With HSE06, we obtain for Si(111) terminated with 2/3 H and 1/3 Br an electron affinity of 4.42 eV.